First-principles data

Compound; Symmetry; System; Method; Result
CsPt₂Se₃; R3̄m, #166; interstitial H (Hᵢ); r2SCAN+rVV10, against HSE06's band edges; "defect's donor level, below the conduction-band bottom 0.68 eV; defect's acceptor level, above the valence-band top 1.49 eV; defect's deepest level, from the nearer band edge 0.68 eV"
Cu₃KO₄; P4/mmm, #123; -; r2SCAN+U+rVV10; net moment 0.00 μB/atom
LaN₁₀Ta₃Ti₃; Amm2, #38; -; r²SCAN; volume 12.3 Å³/atom
Ho₃N₄OP; I4/mcm, #140; -; r2SCAN+rVV10; "shear modulus 136 GPa; Young's modulus 332 GPa"